formula	space group	theory	remark	SnTiO3–SnZrO3 mixing energy (P4mm endmembers as reference) [meV per atom]
Sn2ZrTiO6	I4mm	DFT-PBEsol	doubtful: the cell and its end members may not have kept one structure	7.415